Ag2CuAl2 in R3m | GGA-PBE | calculated bandgap energy: 0.00 eV